Simulation summary

O at the Σ17 (410)[001] symmetric tilt grain boundary in fcc Cu, interstitial, 3.79 solute atoms per nm² by r2SCAN + Landauer transport (remark: this method missed its lab check on pure metals' clean boundaries; may not be converged) -> ΔγGB (specific resistance change from the clean GB) 0.537 fΩ m², RA 0.666 fΩ m², mean electron reflectance 43.1 %, Landauer–Büttiker conductance per unit area 0.6467 ×10¹⁵ S/m²
Si substituting for Co at the Σ9 (221)[1-10] symmetric tilt grain boundary in fluorite CoSi2, 2.36 solute atoms per nm² by r2SCAN + Landauer transport (remark: this method missed its lab check on pure metals' clean boundaries; may not be converged) -> ΔγGB (specific resistance change from the clean GB) 0.31 fΩ m², RA 2.29 fΩ m², mean electron reflectance 65.0 %, Landauer–Büttiker conductance per unit area 0.2839 ×10¹⁵ S/m²
P at the (11-22)[1-100] symmetric tilt grain boundary in hcp Ru, substituting for Ru, 4.23 solute atoms per nm² by PBEsol + Landauer transport (remark: the same calculation in r2SCAN missed its lab check on pure metals' clean boundaries; may not be converged) -> ΔγGB (specific resistance change from the clean GB) 0.344 fΩ m², RA 0.737 fΩ m², mean electron reflectance 55.2 %, Landauer–Büttiker conductance per unit area 0.7482 ×10¹⁵ S/m²
Ni substituting for Al at the asymmetric 52.2° grain boundary (3 -4 0)/(2 -11 10) (Σ75) in CsCl-type NiAl, lowest arrangement found, 6.5 antisite atoms per nm² by LAK + Landauer transport (remark: the same calculation in r2SCAN missed its lab check on pure metals' clean boundaries; includes any change in the boundary's own structure; a lower structure may exist; may depend on the cell's size; may not be converged) -> ΔγGB (specific resistance change from the clean GB) 0.168 fΩ m²
interstitial C at the asymmetric 35.4° grain boundary (1 -4 1)/(-11 -4 5) (Σ27) in bcc Mo, site ranked 3 of 67 from the most stable by a learned potential, 0.79 solute atoms per nm² by r2SCAN + Landauer transport (remark: this method missed its lab check on pure metals' clean boundaries) -> ΔγGB (specific resistance change from the clean GB) 0.012 fΩ m², RA 0.957 fΩ m², mean electron reflectance with the (1 -4 1) grain as the incident side 54.2 %, mean electron reflectance with the (-11 -4 5) grain as the incident side 53.5 %, Landauer–Büttiker conductance per unit area 0.5629 ×10¹⁵ S/m²
F at the Σ = 5 (310)[001] symmetric tilt grain boundary in bcc W, interstitial, 6.3 solute atoms per nm² by PBEsol + spin-orbit coupling + Landauer transport (remark: the same calculation in r2SCAN missed its lab check on pure metals' clean boundaries; the solute changed the boundary's structure; may not be converged) -> ΔγGB (specific resistance change from the clean GB) 0.44 fΩ m², RA 1.68 fΩ m², mean electron reflectance 57.5 %, Landauer–Büttiker conductance per unit area 0.3421 ×10¹⁵ S/m²
Mo substituting for Al at the Σ3 (112)[1-10] symmetric tilt grain boundary in CsCl-type RuAl, 1.15 solute atoms per nm² by LAK + Landauer transport (remark: the same calculation in r2SCAN missed its lab check on pure metals' clean boundaries; may not be converged) -> ΔγGB (specific resistance change from the clean GB) 0.056 fΩ m², RA 0.753 fΩ m², mean electron reflectance 50.7 %, Landauer–Büttiker conductance per unit area 0.6729 ×10¹⁵ S/m²
Ru segregated to the Σ11 (113)[1-10] symmetric tilt GB in face-centred cubic Ir, substituting for Ir, 8.16 solute atoms per nm² by LAK + Landauer transport (remark: the same calculation in r2SCAN missed its lab check on pure metals' clean boundaries; the solute hardly binds there; the solute's site lies off the boundary plane; may not be converged) -> ΔγGB (specific resistance change from the clean GB) 0.046 fΩ m², RA 0.344 fΩ m², mean electron reflectance 40.9 %, Landauer–Büttiker conductance per unit area 1.187 ×10¹⁵ S/m²
O at the Σ5 (310)[001] symmetric tilt grain boundary in fcc Rh, interstitial, 1.09 solute atoms per nm² by r2SCAN + Landauer transport (remark: this method missed its lab check on pure metals' clean boundaries; may not be converged) -> ΔγGB (specific resistance change from the clean GB) 0.001 fΩ m², RA 0.526 fΩ m², mean electron reflectance 55.4 %, Landauer–Büttiker conductance per unit area 1.054 ×10¹⁵ S/m²
S substituting for Ni at the (101) twin boundary in MnP-type NiSi, 0.99 solute atoms per nm² by LAK + Landauer transport (remark: the same calculation in r2SCAN missed its lab check on pure metals' clean boundaries; a lower structure may exist; may not be converged) -> ΔγGB (specific resistance change from the clean GB) -0.12 fΩ m², RA 1.63 fΩ m², mean electron reflectance 50.2 %, Landauer–Büttiker conductance per unit area 0.3077 ×10¹⁵ S/m²
substitutional Ag on the Mo site at the (112)[1-10] symmetric tilt grain boundary of C11b MoSi2, 2.44 solute atoms per nm² by LAK + Landauer transport (remark: the same calculation in r2SCAN missed its lab check on pure metals' clean boundaries; the functionals differ widely on the added resistance; may not be converged; sensitive to the cell, as the crystal has few channels) -> ΔγGB (specific resistance change from the clean GB) -2.1 fΩ m², RA 14.3 fΩ m², mean electron reflectance 62.4 %, Landauer–Büttiker conductance per unit area 0.04367 ×10¹⁵ S/m²
N at the asymmetric 82° grain boundary (-1 3 -2)/(-1 0 1) in C54 TiSi2, lowest arrangement found, 4.97 solute atoms per nm², with a the shortest axis and c the longest by LAK + Landauer transport (remark: the same calculation in r2SCAN missed its lab check on pure metals' clean boundaries; the solute changed the boundary's structure; a lower structure may exist) -> ΔγGB (specific resistance change from the clean GB) 0.32 fΩ m², RA 2.30 fΩ m², mean electron reflectance with the (-1 3 -2) grain as the incident side 59.1 %, mean electron reflectance with the (-1 0 1) grain as the incident side 60.0 %, Landauer–Büttiker conductance per unit area 0.2594 ×10¹⁵ S/m²
Sc substituting for Al at the Σ11 (113)[1-10] symmetric tilt grain boundary in L12 Al3Sc, 0.9 solute atoms per nm² by PBEsol + Landauer transport (remark: the same calculation in r2SCAN missed its lab check on pure metals' clean boundaries; may not be converged) -> ΔγGB (specific resistance change from the clean GB) -0.13 fΩ m², RA 1.58 fΩ m², mean electron reflectance 47.6 %, Landauer–Büttiker conductance per unit area 0.3008 ×10¹⁵ S/m²
Cu at the Σ5 [001] symmetric tilt grain boundary with (210) boundary plane in fcc Al, interstitial, 5.61 solute atoms per nm² by LAK + Landauer transport (remark: the same calculation in r2SCAN missed its lab check on pure metals' clean boundaries; may not be converged) -> ΔγGB (specific resistance change from the clean GB) -0.025 fΩ m², RA 0.424 fΩ m², mean electron reflectance 37.0 %, Landauer–Büttiker conductance per unit area 0.8724 ×10¹⁵ S/m²
θ-CuAl2 (101)[010] STGB containing Mg substituted for Al, 1.08 solute atoms per nm² by r2SCAN + Landauer transport (remark: this method missed its lab check on pure metals' clean boundaries; a lower structure of the clean boundary exists; may not be converged) -> ΔγGB (specific resistance change from the clean GB) 0.026 fΩ m², RA 0.694 fΩ m², mean electron reflectance 40.4 %, Landauer–Büttiker conductance per unit area 0.5817 ×10¹⁵ S/m²